DFT results

Crystal  Symmetry  Theory  Formation enthalpy [eV atom⁻¹]
A15 Ti3Ir  Pm-3n  PBE+D3  -0.59